{"compound": "a-SiCN:H with 21 at.% H (modeled as Si₄₆N₃₂C₂₆H₂₈)", "system": "one H2O molecule, at one cell's bottleneck, in a ring of 8 Si, 4 C and 4 N atoms, centred 1.68 Å from the nearest atom of the undisturbed glass, closest contact H to N 1.52 Å", "method": "transition-state theory on r2SCAN+rVV10", "remark": "not checked against measurements; the glass is a bond-switching model; may hold only below about 10^1 Pa; for the intact gas, which may also react with the glass; uncertain by an order of magnitude or more; a real film may be far more permeable", "log10 permeability coefficient (mol m⁻¹ s⁻¹ Pa⁻¹) for that cell at 25 °C, dilute gas": -27.1}
{"compound": "Sc₂O₃ glass", "system": "one Ne atom, at one cell's bottleneck, in a ring of 4 Sc and 4 O atoms, centred 1.92 Å from the nearest atom of the undisturbed glass, closest contact Ne to O 2.16 Å", "method": "transition-state theory on r2SCAN+rVV10", "remark": "not checked against measurements; a learned potential made the glass; uncertain by an order of magnitude or more; a real film may be far more permeable", "log10 permeability coefficient (mol m⁻¹ s⁻¹ Pa⁻¹) for that cell at 25 °C, dilute gas": -50.6, "log10 permeability coefficient (mol m⁻¹ s⁻¹ Pa⁻¹) for that cell at 200 °C, dilute gas": -37.1, "log10 permeability coefficient (mol m⁻¹ s⁻¹ Pa⁻¹) for that cell at 400 °C, dilute gas": -30.3}